## Ag8Cd3Zn12Ga8SnS32 [P1, #1]
r²SCANh results
volume: 21.4 Å³/atom

## BaBi2Ta2O9 [Cmc21, #36]
HSE results
calculated least direct gap: 3.80 eV

## Hf2Cr2C3 [C2/m]
r²SCAN+rVV10 results
largest atomic moment: 1.19 μB
magnetisation: 0.00 T
size of the spin polarisation at Fermi level: 0.00 %
lead of parallel spins over the best other order: -24 meV per magnetic atom

## YbNiSn [Pnma, #62]
r²SCAN+rVV10 results
net magnetic moment: 0.00 μB/atom
measured: saturation moment per atom = 0.13 μB (canted ferromagnetic moment)

## HgCd7Al8Sb8Te8 [P1, #1], (321) face
r²SCAN results
surface energy: 0.41 J/m2

## Ag18NiN6Se5O18 [P3]
r²SCAN results
volume: 14.6 Å³/atom

## Sr2FeO3 [Immm, #71]
r²SCAN results
calculated least direct gap: 1.31 eV
calculated band gap with spin-orbit coupling: 1.08 eV

## Ta16W11Os5 [Im-3m, #229]
r²SCAN results
shear modulus: 128 GPa
Young's modulus: 333 GPa

## FeB-type YNi
r²SCAN results
shear modulus: 24 GPa
Young's modulus: 65 GPa

## AcMg9Ag2 [I41/amd, #141]
r²SCAN results
volume: 23.2 Å³/atom

## CoAl6Sn2 [P-62m]
GGA-PBEsol results
density: 4.69 g/cm³
energy above competing phases: 94 meV/atom
states at Fermi level: 0.30 per eV per atom

## CaCdW2O8 [I-4, #82]
HSE results
calculated band gap: 4.72 eV